BaSr₂Zn₃O₆ (C2) by rigid-ion Morse (force field) → lowest optical phonon frequency at Γ (imaginary shown as negative) 73.95 cm^-1